Simulation summary

| Compound | Space group | Theory | Remark | Formation energy [eV/atom] |
|---|---|---|---|---|
| CsRbH2Cl4 | I422 | PET-MAD-S 1.6 (machine-learned potential) | - | -1.45 |
| V₆IrAu intermetallic | Pm3̄ | DFT-HSE06 | - | -0.32 |
| ruthenium nickel silicide Ru₂Ni₃Si₅ | Cmmm | DFT (LDA) | doubtful: it includes the strain energy of another functional's geometry | -0.46 |
| SrGe2P2 | R-3m | DFT (LDA) | doubtful: it includes the strain energy of another functional's geometry | -0.47 |
| CoCu | R3m | PET-OMat-S (machine-learned potential) | - | 0.10 |
| CaGa₂AsPO₇ | R3 | MACE-MPA-0 (machine-learned potential) | - | -2.06 |
| Ta₅Mo₄Ni intermetallic | P4/mmm | DFT-r2SCAN | - | -0.17 |
| strontium lead tin oxide SrPb₂SnO | P4/mmm | r2SCAN+rVV10 | doubtful: it includes the strain energy of another functional's geometry | -0.91 |
| In₃P₂As | Pmn2₁ | DFT-PBEsol | - | -0.20 |
| strontium iridium copper oxide SrIrCuO₅ | C2/c | DFT-HSE06 | doubtful: it includes the strain energy of another functional's geometry | -1.13 |
| Au3TaSeS3 | R3m | rSCAN | doubtful: it includes the strain energy of another functional's geometry | -0.40 |
| Au₂PdSn intermetallic | I4̄m2 | OFR2 | doubtful: it includes the strain energy of another functional's geometry | -0.17 |
| Hf2WSi2 | P4/mbm | DFT (LDA) | doubtful: it includes the strain energy of another functional's geometry | -0.76 |
| MgIn₂ intermetallic | Cm | WC | doubtful: it includes the strain energy of another functional's geometry | -0.06 |
| ZnGaAlO4 | Imma | DFT (LDA) | - | -2.50 |
| mercury zinc telluride Hg₃Zn₂Te₅ | R3m | DFT-r2SCAN | - | -0.32 |
| strontium indium gallium oxide Sr₂InGa₃O₈ | R3̄m | r2SCAN+D3(BJ)-ATM | - | -2.25 |
| LaRh4Hg | F-43m | revTPSS | - | -0.25 |
| strontium silver vanadium telluride SrAgVTe₃ | P2₁/m | DFT-HSE06 | doubtful: it includes the strain energy of another functional's geometry | -0.95 |
| manganese copper iron germanide Mn₃CuFe₂Ge₆ | C2/m | DFT-r2SCAN | - | -0.01 |
| Au₄Ag₂Cd₃ intermetallic | C2/m | r2SCAN+D4+SOC | doubtful: it includes the strain energy of another functional's geometry | -0.15 |
| Mn4AlFeCo2C8 | C2 | MACE-MPA-0 (machine-learned potential) | - | 0.41 |
| hafnium titanium platinum sulfide Hf₂TiPtS₈ | P2/m | r2SCAN+D3(BJ) | - | -1.41 |
| lutetium vanadium oxide Lu₂V₃O₈ | C2/m | DFT-r2SCAN | - | -3.17 |
| Zn3As2O8 | P-1 | DFT-r2SCAN | - | -1.54 |
| AuCu₂Sn₃ intermetallic | R3̄ | optB88-vdW | doubtful: it includes the strain energy of another functional's geometry | 0.04 |
| vanadium nickel platinum silicide V₂Ni₃PtSi₆ | Fmm2 | optPBE-vdW | doubtful: it includes the strain energy of another functional's geometry | -0.26 |
| Pt₃S₂Se₂Te₂ | Cm | DFT-PBEsol | - | -0.39 |
| NiRh7Pd2 | C2 | DFT-r2SCAN | - | 0.06 |
| Ba₃InSb₂O₉ | P3̄m1 | MS-PBEl | doubtful: it includes the strain energy of another functional's geometry | -2.07 |
| Hg4Po3Te | Pm-3m | PET-MAD-S 1.6 (machine-learned potential) | - | 0.01 |
| Ta₄Mo₂ZnGa₃ intermetallic | Amm2 | BLYP | doubtful: it includes the strain energy of another functional's geometry | -0.01 |